DFT results

CoNi2Pt2 (C2/m) by r²SCAN+rVV10 -> median-to-maximum ratio of the plasma frequencies along the three principal axes 0.97, solar absorptance α_s (flat surface) 29 %, visible light transmittance of a film 10 nm thick 15 %, localized surface plasmon resonance quality factor −ε_1/ε_2 at 633 nm 0.48, R at 633 nm 69 %, polarised reflectance contrast ΔR at 633 nm 4 points
double perovskite Sr2VMoO6 by r2SCAN -> median-to-maximum ratio of the plasma frequencies along the three principal axes 1, solar absorptance α_s (flat surface) 44 %, visible light transmittance of a film 200 nm thick 52 %, localized surface plasmon resonance quality factor −ε_1/ε_2 at 555 nm 0.00, R at 555 nm 1 %
MgBi2O (Pmna) by r2SCAN -> median-to-maximum ratio of the plasma frequencies along the three principal axes 0.60, solar absorptance α_s (flat surface) 16 %, visible light transmittance of a film 10 nm thick 16 %, localized surface plasmon resonance quality factor −ε_1/ε_2 at 633 nm 1.30, R at 633 nm 89 %, polarised reflectance contrast ΔR at 633 nm 4 points
PdAl3O6H2 (P-3m1) by r2SCAN -> median-to-maximum ratio of the plasma frequencies along the three principal axes 1, solar absorptance α_s (flat surface) 76 %, visible light transmittance of a film 200 nm thick 17 %, localized surface plasmon resonance quality factor −ε_1/ε_2 at 555 nm 0.00, R at 555 nm 11 %, polarised reflectance contrast ΔR at 555 nm 5 points